Computed values

* ordered Ta0.5Nb0.5N in P3m1, No. 156: LAK N(E) within ~0.2 eV of EF 0.226 states/eV per atom, average Fermi velocity 3.136 10⁵ m/s
* Hf4CN3 in I4/mmm, at 12 GPa: BLYP N(E) within ~0.2 eV of EF 0.247 states/eV per atom
* AgInBi2 in P-6m2: r2SCAN (remark: doubtful) N(E) within ~0.2 eV of EF 0.535 states/eV per atom
* Mo1 Ni2 Sn1 in Fm-3m, No. 225, under biaxial strain of +0.5% in the (001) plane: LDA (VWN) N(E) within ~0.2 eV of EF 1.302 states/eV per atom, average Fermi velocity 2.222 10⁵ m/s, spin polarization P close to the Fermi level 19.87 %, highest spin moment of any atom 0.397 Bohr magnetons
* ordered Zn0.5Hg0.5Te in P4/mmm, No. 123: SCAN N(E) within ~0.2 eV of EF 0.391 states/eV per atom, average Fermi velocity 8.694 10⁵ m/s
* ordered ZrGa1.5Al1.5 in I-4m2, No. 119, under biaxial strain of -1.6% in the (001) plane: r2SCAN N(E) within ~0.2 eV of EF 0.219 states/eV per atom
* Co1 Cu5 Ni4 in P-6m2, No. 187, under biaxial strain of -2.25% in the (0001) plane: rev-vdW-DF2 (remark: doubtful) N(E) within ~0.2 eV of EF 1.098 states/eV per atom, E_strained − E_unstrained 15.11 meV/atom, average in-plane stress (tensile positive) -10.23 GPa
* LiAgB2C2 in P-3m1: revPBE N(E) within ~0.2 eV of EF 0.035 states/eV per atom
* Au2AgSn in C2/m, at 0.5 GPa: PBEsol N(E) within ~0.2 eV of EF 0.274 states/eV per atom, average Fermi velocity 10.43 10⁵ m/s
* LaAu3SiAl in P2/m: RPBE N(E) within ~0.2 eV of EF 0.378 states/eV per atom
* S2 Te2 V1 W1, 2D sheet, -1.5% equibiaxial in-plane strain: PBEsol N(E) within ~0.2 eV of EF 0.648 states/eV per atom, spin polarization P close to the Fermi level -27.19 %, highest spin moment of any atom 0.309 Bohr magnetons, E_strained − E_unstrained 6.095 meV/atom, mean in-plane 2D stress (positive = tensile) -1.990 N/m
* hcp Fe, -3% uniaxial deformation along [11-20]: PBEsol (remark: doubtful) N(E) within ~0.2 eV of EF 1.236 states/eV per atom, average Fermi velocity 3.688 10⁵ m/s